Compound & Symmetry & System & Method & Remark & Formation energy [eV] \\
\hline
Ti$_{3}$InS$_{6}$ & P$\bar{3}$m1 & neutral native sulfur interstitial (S$_{i}$), 30-atom cell, chemical potentials of the pure elements & PET-OMat-S (machine-learned potential) & doubtful: it includes the strain energy of another functional's geometry & 0.16 \\
SrRu$_{2}$GeP & I4mm & neutral native germanium interstitial (Ge$_{i}$), 25-atom cell, chemical potentials of the pure elements & LDA & doubtful: it includes the strain energy of another functional's geometry & 2.64 \\
Sc$_{5}$Cu$_{2}$ & C2/c & neutral antisite copper on the scandium sublattice (CuSc) (next to 2 Cu), Cu-rich case, periodic cell with 28 atoms & PET-OMat-S (machine-learned potential) & - & 0.38 \\
Pd$_{7}$In$_{3}$ & C2/m & neutral antisite palladium on the indium sublattice (PdIn) (next to 12 Pd), Pd-rich case, periodic cell with 30 atoms & PBEsol & doubtful: it relaxed to a cell whose proportions differ from the given one's by over 8% & 0.10 \\
Ti3Pt3Ge2Si & Imm2 & neutral Ge-on-Ti antisite (site 1 of 2), 36-atom cell, from the pure elements & PET-OMat-S (machine-learned potential) & - & 2.19 \\
Zn$_{7}$S$_{5}$Te$_{2}$ & Cm & neutral zinc vacancy defect (VZn) (site 3 of 7), 28-atom cell, chemical potentials of the pure elements & r²SCAN & - & 3.18 \\
NbWRuCo5 & Pmm2 & neutral W-on-Ru antisite, 32-atom cell, from the pure elements & TM & doubtful: it includes the strain energy of another functional's geometry & 0.85 \\
Ca$_{4}$Cu & P$\bar{1}$ & neutral calcium vacancy defect (VCa) (10-fold site), Cu-rich case, periodic cell with 30 atoms & HSE06 & doubtful: it includes the strain energy of another functional's geometry & 0.62 \\
HgZn$_{3}$SeTe$_{3}$ & Amm2 & neutral tellurium vacancy defect (VTe) (next to 1 Hg and 3 Zn), 32-atom cell, chemical potentials of the pure elements & r²SCAN & - & 1.66 \\
Ti$_{2}$VO$_{6}$ & P4$_{2}$/mnm & neutral vanadium vacancy defect (Va$_{V}$), 36-atom cell, chemical potentials of the pure elements & HSE06 & doubtful: it includes the strain energy of another functional's geometry & 11.43 \\
Y$_{4}$CNSe$_{2}$ & P2/m & neutral native yttrium interstitial (Y$_{i}$), 32-atom cell, chemical potentials of the pure elements & r²SCAN & - & 6.17 \\
Cs2GeBr6 & Fm-3m & neutral Ge vacancy, 36-atom cell, from the pure elements & PBEsol & - & 4.75 \\